Within RPBE//r2SCAN+rVV10, molybdenum (211) surface, bare before adsorption, with 4.1 × 10¹⁴ N atoms/cm² adsorbed (surface area of 0.97 nm² per cell) (remark: a rebuilt layer, which a real surface needn't reach; r2SCAN+rVV10 missed its lab check on level shifts; r2SCAN+rVV10's magnetism here may be an artefact) is found to have a work function of 4.15 eV and a change in work function from the unmodified surface of 0.22 eV.
the (010) face of orthorhombic NiSi (Pnma, b shortest), initially bare, with sulfur adsorbed at an areal density of 0.9 atoms nm⁻² (surface area of 1.13 nm² per cell) was studied in RPBE//r2SCAN+rVV10 (remark: a rebuilt layer, which a real surface needn't reach; the starting surface has a lower form), where its work function equals 4.71 eV and its change in work function from the unmodified surface equals 0.16 eV.
Within RPBE on rescaled r2SCAN geometries, a free-standing 0.56 nm diameter [10-10] nanowire of Re in P63/mmc (8 atoms per repeat) (remark: this method missed its lab check on elements' work functions) is found to have a work function of 3.80 eV.
Within RPBE//r2SCAN+rVV10, palladium (111) surface, bare before adsorption, with 1.3 × 10¹⁴ Cl atoms/cm² adsorbed (surface area of 0.79 nm² per cell) (remark: its electronic state is in doubt; r2SCAN+rVV10 missed its lab check on level shifts; r2SCAN+rVV10's magnetism here may be an artefact) is found to have a work function of 5.12 eV and a change in work function from the unmodified surface of 0.10 eV.
A free-standing (0001) nanofilm (thickness 3.01 nm) of titanium in P6₃/mmc (thickness of 13 atomic planes) was studied in DFT-r2SCAN (remark: this method missed its lab check on elements' work functions; magnetic here, unlike the bulk, perhaps spuriously), where its work function equals 4.00 eV.
A freestanding nanowire (growth direction [100], diameter 0.76 nm) of ScAl in Pm-3m (Al₄Sc₄ per period, 8 atoms in total) was studied in DFT-r2SCAN (remark: this method missed its lab check on elements' work functions; magnetic here, unlike the bulk, perhaps spuriously), where its work function equals 3.66 eV.
an adlayer of AlCl on Al/Cu-terminated θ-CuAl2(101) (1.41 nm² cell) was studied in rev-vdW-DF2, where its work function (7.1 per nm²) equals 5.42 eV, its mean Bader charge per adsorbate (7.1 per nm²) equals 0.26 e, its work function (8.5 per nm²) equals 5.34 eV, its mean Bader charge per adsorbate (8.5 per nm²) equals 0.27 e, its work function (9.9 per nm²) equals 5.35 eV and its mean Bader charge per adsorbate (9.9 per nm²) equals 0.24 e.
Within rev-vdW-DF2, an adlayer of EtCp on Ir(100) (in-plane cell area 1.86 nm²) is found to have a work function (2.1 per nm²) of 3.95 eV, a mean Bader charge per adsorbate (2.1 per nm²) of -0.25 e, a work function (2.7 per nm²) of 3.75 eV and a mean Bader charge per adsorbate (2.7 per nm²) of -0.30 e.
tantalum (110) surface, bare before adsorption, with 1.1 × 10¹⁴ Cl atoms/cm² adsorbed (surface area of 0.92 nm² per cell) was studied in rev-vdW-DF2//r2SCAN+rVV10 (remark: r2SCAN+rVV10 missed its lab check on level shifts), where its work function equals 4.79 eV and its change in work function from the unmodified surface equals -0.15 eV.
Within rev-vdW-DF2//r2SCAN+rVV10, rhodium (111) surface, bare before adsorption, with 5.4 × 10¹⁴ I atoms/cm² adsorbed (surface area of 0.75 nm² per cell) (remark: r2SCAN+rVV10 missed its lab check on level shifts; r2SCAN+rVV10's magnetism here may be an artefact) is found to have a work function of 4.37 eV and a change in work function from the unmodified surface of -1.07 eV.
A free-standing (111) nanofilm (thickness 0.76 nm) of cobalt monosilicide in P2₁3 (12 atomic layers, inequivalent faces, top face Co-terminated and cut 0.71 Å above the next Si layer, with an ordered Cl overlayer of 3 atoms/nm² on the top face) was studied in RPBE on rescaled r2SCAN geometries (remark: this method missed its lab check on elements' work functions), where its work function (mean of the top and bottom faces) equals 4.97 eV.
Within DFT-r2SCAN, a free-standing (100) nanofilm (thickness 0.2 nm) of triniobium aluminide in Pm-3n (1 atomic plane(s), mixed Al-Nb plane exposed top and bottom) (remark: this method missed its lab check on elements' work functions; magnetic here, unlike the bulk, perhaps spuriously) is found to have a work function of 3.95 eV.
A free-standing 0.9 nm thick (100) film of HfN in Fm-3m (4 atomic layers) was studied in RPBE on rescaled r2SCAN geometries (remark: this method missed its lab check on elements' work functions), where its work function equals 2.17 eV.
Within PBEsol on rescaled r2SCAN geometries, a freestanding nanowire (growth direction [0001], diameter 0.43 nm) of Cu₂Al₃ in P-3m1 (Al₃Cu₂ per period, 5 atoms in total) (remark: this method missed its lab check on elements' work functions) is found to have a work function of 4.03 eV.
Within RPBE on rescaled r2SCAN geometries, a free-standing 0.95 nm diameter [001] nanowire of PtSi in Pnma (28 atoms per repeat, as Pt14Si14) (remark: this method missed its lab check on elements' work functions; partly reconstructed from the ideal cut) is found to have a work function of 4.52 eV.
Within rev-vdW-DF2//r2SCAN+rVV10, aluminum (100) surface, bare before adsorption, with 12.6 × 10¹⁴ S atoms/cm² adsorbed (surface area of 1.27 nm² per cell) (remark: a rebuilt layer, which a real surface needn't reach; r2SCAN+rVV10 missed its lab check on level shifts) is found to have a work function of 5.26 eV and a change in work function from the unmodified surface of 0.82 eV.
CO/Ni₂Al₃(10-11) adlayer system with Al termination (in-plane cell area 1.21 nm²) was studied in rev-vdW-DF2, where its work function (9.9 per nm²) equals 5.12 eV, its mean Bader charge per adsorbate (9.9 per nm²) equals -0.70 e, its work function (12.4 per nm²) equals 5.45 eV and its mean Bader charge per adsorbate (12.4 per nm²) equals -0.52 e.
Within DFT-r2SCAN, a free-standing 1.86 nm diameter [2-1-10] nanowire of WC in P-6m2 (76 atoms per repeat, as W38C38) (remark: this method missed its lab check on elements' work functions; magnetic here, unlike the bulk, perhaps spuriously) is found to have a work function of 4.82 eV.
Within DFT-r2SCAN, a freestanding nanowire (growth direction [10-10], diameter 0.82 nm) of ditantalum nitride in P-3m1 (Ta₁₄N₇ per period, 21 atoms in total) (remark: this method missed its lab check on elements' work functions; magnetic here, unlike the bulk, perhaps spuriously) is found to have a work function of 3.85 eV.
Within rev-vdW-DF2//r2SCAN+rVV10, copper (100) surface, bare before adsorption, with 11.8 × 10¹⁴ F atoms/cm² adsorbed (surface area of 1.01 nm² per cell) (remark: a rebuilt layer, which a real surface needn't reach; r2SCAN+rVV10 missed its lab check on level shifts) is found to have a work function of 6.77 eV and a change in work function from the unmodified surface of 2.01 eV.
Within RPBE on rescaled r2SCAN geometries, a freestanding nanowire (growth direction [111], diameter 2 nm) of IrAl in Pm-3m (Al₆₁Ir₆₁ per period, 122 atoms in total) (remark: this method missed its lab check on elements' work functions) is found to have a work function of 4.81 eV.
Within rev-vdW-DF2, an adlayer of Cp on Mo/Si-terminated tetragonal MoSi2(110) (in-plane cell area 1.61 nm²) is found to have a work function (4.3 per nm²) of 4.45 eV and a mean Bader charge per adsorbate (4.3 per nm²) of -0.66 e.
Within DFT-r2SCAN, a free-standing (110) nanofilm (thickness 4.94 nm) of tungsten in Im-3m (thickness of 22 atomic planes) (remark: this method missed its lab check on elements' work functions) is found to have a work function of 4.86 eV.
A free-standing 1.83 nm thick (110) film of TiAl in P4/mmm (indices of the four-atom cell, 13 atomic layers, both faces Al-terminated) was studied in RPBE on rescaled r2SCAN geometries (remark: this method missed its lab check on elements' work functions), where its work function equals 4.06 eV.
niobium (110) surface, bare before adsorption, with 19.6 × 10¹⁴ H atoms/cm² adsorbed (surface area of 0.92 nm² per cell) was studied in r2SCAN+rVV10 (remark: this method missed its lab check on level shifts), where its work function equals 4.37 eV and its change in work function from the unmodified surface equals -0.32 eV.
Within DFT-r2SCAN, a free-standing (111) nanofilm (thickness 1.91 nm) of tantalum nitride in Fm-3m (15-layer slab, Ta-terminated on both sides) (remark: this method missed its lab check on elements' work functions) is found to have a work function of 4.96 eV.
Within PBEsol on rescaled r2SCAN geometries, a free-standing 1.14 nm thick (110) film of WSi2 in I4/mmm (5 atomic layers, with 5.6 O atoms/nm² adsorbed in an ordered layer on the top face) (remark: this method missed its lab check on elements' work functions) is found to have a work function (mean of the top and bottom faces) of 4.62 eV.
A free-standing (100) nanofilm (thickness 0.67 nm) of niobium phosphide in I4₁md (slab of 4 atomic layers, ordered Cl adlayer (2.6 atoms/nm²) on the top surface) was studied in DFT-r2SCAN (remark: this method missed its lab check on elements' work functions), where its work function (mean of the top and bottom faces) equals 4.65 eV.
Within DFT-r2SCAN, a free-standing 2.91 nm thick (110) film of OsSi in Pm-3m (14 atomic layers) (remark: this method missed its lab check on elements' work functions) is found to have a work function of 5.08 eV.
A freestanding nanowire (growth direction [100], diameter 1.86 nm) of tantalum arsenide in I4₁md (Ta₂₇As₂₇ per period, 54 atoms in total) was studied in PBEsol on rescaled r2SCAN geometries (remark: this method missed its lab check on elements' work functions; partly reconstructed from the ideal cut), where its work function equals 4.24 eV.
I-covered ZrN(100) at a coverage of 7.2 I atoms/nm², starting from the clean surface (surface area of 0.84 nm² per cell) was studied in r2SCAN+rVV10, where its work function equals 5.04 eV and its change in work function from the unmodified surface equals 2.76 eV.
gold (111) surface, bare before adsorption, with 4.6 × 10¹⁴ F atoms/cm² adsorbed (surface area of 0.87 nm² per cell) was studied in RPBE//r2SCAN+rVV10 (remark: r2SCAN+rVV10 missed its lab check on level shifts), where its work function equals 6.21 eV and its change in work function from the unmodified surface equals 1.22 eV.